When 2H-SnS2 (space group P-3m1) is calculated with LDA (VWN), the theoretical E_gap is 1.0 eV. When SnS2 (P-3m1) is measured, the band gap is 2.22 eV (single crystal, n-type, grown by chlorine vapor transport).
We ran DFT-r2SCAN on trigonal Zr10Al6O (space group P-31m) (-1.2% biaxial strain in the (11-20) plane) and found that its theoretical E_gap is 0.0 eV.
We ran DFT-PBEsol on tetragonal GeSb2Te4 (space group I-4m2) (at 1 GPa) and found that its theoretical E_gap is 0.0 eV.
When hexagonal MoSeTe (space group P-6m2) is calculated with HSE06@PBE, the theoretical E_gap is 1.1 eV.
When TiSi2O6 (space group C222) (at 3 GPa) is calculated with PBE+D2, the theoretical E_gap is 4.3 eV.
We ran DFT-r2SCAN on trigonal In3P2As (space group P-3m1) and found that its theoretical E_gap is 0.0 eV.
When a free-standing 2D crystal of PtSe2 is calculated with HSEsol, the theoretical E_gap is 2.0 eV.
We ran B3LYP on tetragonal NaBa2Ta3O10 (space group P4/mmm) and found that its theoretical E_gap is 3.9 eV.